Simulation summary

gaseous WClBr3⁻, quartet, anion of: tribromochlorotungsten / ωB97X-D3(BJ) / d(W–Cl) 2.332 Å / r(W-Br) (center to ligand) 2.480 Å / minimum Br-W-Br angle 92 degrees / largest ∠Br–W–Br 119 degrees / minimum Br-W-Cl angle 91 degrees / θ_max(Br–W–Cl) 120 degrees
the reaction Ir(CH2CHCH2)2* + H* → Ir(CH2CHCH2)* + CH3CHCH2* on Al/Ir-terminated IrAl(110) / harmonic transition-state theory on r²SCAN+rVV10//rev-vdW-DF2 (remark: the same calculation in rev-vdW-DF2 missed its lab check on barriers; the path may not begin at the reactant's pose) / 300 °C reverse rate constant per site at unit coverages, log10(k/s⁻¹) 5.0
gaseous SbH2(OiPr)⁻, doublet, anion of: dihydrido(isopropoxo)antimony / ωB97X-D3(BJ) / Hirshfeld atomic charge of Sb -0.16 e / minimum Hirshfeld atomic charge among terminal H atoms on the central Sb -0.18 e / max q_Hirshfeld(terminal H on central Sb) -0.10 e / Hirshfeld (stockholder) charge of the isopropoxy moiety -0.55 e / unpaired spin population on antimony from Hirshfeld analysis 0.73 / min ρ_spin(terminal H on central Sb, Hirshfeld) 0.01
homogeneous gas reaction in which NbBr5 and Al(C2H5)3 swap ligands to yield Nb(C2H5)Br4 and Al(C2H5)2Br / transition-state theory with Eckart tunneling on PW6B95-D3(BJ)//ωB97X-D3(BJ) (remark: not checked against measurements; overstated, as the saddle lies below the reactants) / common logarithm of the high-pressure limiting rate coefficient in cm³ molecule⁻¹ s⁻¹ at 100 °C -9.6 / common logarithm of the high-pressure limiting rate coefficient in cm³ molecule⁻¹ s⁻¹ at 200 °C -9.6 / common logarithm of the high-pressure limiting rate coefficient in cm³ molecule⁻¹ s⁻¹ at 300 °C -10.0 / common logarithm of the high-pressure limiting rate coefficient in cm³ molecule⁻¹ s⁻¹ at 400 °C -10.7
F-decorated (11-21)[1-100] symmetric tilt grain boundary in hcp Ru, substituted for Ru, areal solute concentration 1.19 atoms/nm² / LAK + Landauer transport (remark: the same calculation in r2SCAN missed its lab check on pure metals' clean boundaries; may not be converged) / segregation-induced change in GB specific resistance 0.124 fΩ m² / specific resistance (resistance × area) 0.522 fΩ m² / mean electron reflection probability 45.0 % / Landauer conductance per unit cross-sectional area 0.8625 ×10¹⁵ S/m²
amorphous Si2N2O with 1.7 NH2, 3.4 OH and 3.4 NH per nm², reaction O-H* + SiCl4 → O-SiCl3* + HCl, 1.18 nm² cell, gas at 10 Pa / transition-state theory on r²SCAN+rVV10 (remark: this method missed its lab check on sticking probabilities; its edge-sharing tetrahedra may be unusually reactive; one patch of a glass that a learned potential made; the slab has a lower form; with estimated vibrations) / log₁₀ of the net reaction rate per surface site (s⁻¹) at 150 °C, side reactions ignored -1.7 / log₁₀ of the net reaction rate per surface site (s⁻¹) at 250 °C, side reactions ignored -1.5 / log₁₀ of the net reaction rate per surface site (s⁻¹) at 350 °C, side reactions ignored -1.3 / log₁₀ of the net reaction rate per surface site (s⁻¹) at 450 °C, side reactions ignored -1.2
anti-aligned bilayer ZrSe2 under interlayer sliding (initial stacking AbC AcB, final stacking AbC BaC), under -4% biaxial strain, stacking listed bottom to top, anions in uppercase / r²SCAN+rVV10 (remark: not checked against measurements) / critical shear stress for interlayer sliding 252 MPa / monolayer 2D elastic constant C11 91.8 N/m / monolayer 2D elastic constant C12 23.4 N/m
bare MgO(100) surface, reaction Mg* + 2 Hacac(g) → Mg vacancy holding 2 H + Mg(acac)2(g) at a top Mg atom (originally bonded to 5 O), simulation cell with a 1.41 nm² cross-section parallel to the surface / HSE06-D3(BJ)//r²SCAN+rVV10 (remark: r2SCAN+rVV10 missed its lab check on which materials etch) / overall energy of reaction per atom etched 0.18 eV